DFT results

Compound	Symmetry	Case	Theory	Remark	Result
amorphous-phase Ta₃₀Si₄₅N₂₅	-	structure obtained by quenching the liquid	PBEsol	a learned potential made the glass	typical nearest-neighbor distance r_NN among N atoms 2.68 Å; typical nearest-neighbour distance from N to Ta 2.06 Å; typical nearest-neighbour distance from N to Si 1.80 Å; typical nearest-neighbor distance r_NN among Ta atoms 2.93 Å; typical nearest-neighbour distance from Ta to Si 2.58 Å; typical nearest-neighbor distance r_NN among Si atoms 2.41 Å
Ta2N	P-3m1	randomly placed Ta vacancies, 12.1 per 100 lattice sites, or 18% of the Ta sites	PBEsol	-	typical spacing from one nitrogen atom to the closest other nitrogen atom 2.97 Å; typical nearest-neighbor distance from N to Ta 2.07 Å; typical spacing from one tantalum atom to the closest other tantalum atom 2.89 Å
NiSi2	Fm-3m	randomly placed interstitial N atoms, 5.8 per 100 lattice sites	PBEsol	not fully relaxed	typical spacing from one nitrogen atom to the closest other nitrogen atom 3.81 Å; typical nearest-neighbor distance from N to Ni 1.89 Å; typical nearest-neighbor distance from N to Si 1.71 Å; typical spacing from one nickel atom to the closest other nickel atom 3.65 Å; typical nearest-neighbor distance from Ni to Si 2.29 Å; typical spacing from one silicon atom to the closest other silicon atom 2.57 Å
Mo2N	I41/amd	randomly placed N vacancies, 3.1 per 100 lattice sites, or 9% of the N sites	PBEsol	the perfect host distorts too; even the perfect host changes shape in PBEsol, so it may not keep this structure	typical spacing from one nitrogen atom to the closest other nitrogen atom 2.82 Å; typical nearest-neighbor distance from N to Mo 2.08 Å; typical spacing from one molybdenum atom to the closest other molybdenum atom 2.73 Å
amorphous-phase Ta₃₀Al₄₅N₂₅	-	structure obtained by quenching the liquid	PBEsol	a learned potential made the glass	typical nearest-neighbor distance r_NN among N atoms 2.74 Å; typical nearest-neighbour distance from N to Ta 2.08 Å; typical nearest-neighbour distance from N to Al 1.92 Å; typical nearest-neighbor distance r_NN among Ta atoms 2.84 Å; typical nearest-neighbour distance from Ta to Al 2.74 Å; typical nearest-neighbor distance r_NN among Al atoms 2.63 Å
NiAl (nickel monoaluminide)	Pm3̄m	N atoms randomly occupying interstitial sites, c = 6.1/100 per lattice site	PBEsol	-	typical spacing from one nitrogen atom to the closest other nitrogen atom 3.15 Å; typical nearest-neighbor distance from N to Al 1.92 Å; typical nearest-neighbor distance from N to Ni 1.88 Å; typical spacing from one aluminum atom to the closest other aluminum atom 2.79 Å; typical nearest-neighbor distance from Al to Ni 2.41 Å; typical spacing from one nickel atom to the closest other nickel atom 2.74 Å
WSi2	I4/mmm	randomly placed interstitial N atoms, 3.2 per 100 lattice sites	PBEsol	-	typical spacing from one nitrogen atom to the closest other nitrogen atom 4.55 Å; typical nearest-neighbor distance from N to W 2.04 Å; typical nearest-neighbor distance from N to Si 1.77 Å; typical spacing from one tungsten atom to the closest other tungsten atom 3.17 Å; typical nearest-neighbor distance from W to Si 2.56 Å; typical spacing from one silicon atom to the closest other silicon atom 2.59 Å
Mo	Im-3m	randomly placed interstitial N atoms, 3.0 per 100 lattice sites	PBEsol	-	typical spacing from one nitrogen atom to the closest other nitrogen atom 4.30 Å; typical nearest-neighbor distance from N to Mo 1.95 Å; typical spacing from one molybdenum atom to the closest other molybdenum atom 2.67 Å
amorphous-phase Ir₆₅N₃₅	-	structure obtained by quenching the liquid	PBEsol	some light atoms bonded to each other; partly a metal with trapped N2 molecules; its elements have begun to separate, so it may depend on the cell's size; not fully relaxed; a learned potential made the glass	typical nearest-neighbor distance r_NN among N atoms 2.69 Å; typical nearest-neighbour distance from N to Ir 1.91 Å; typical nearest-neighbor distance r_NN among Ir atoms 2.58 Å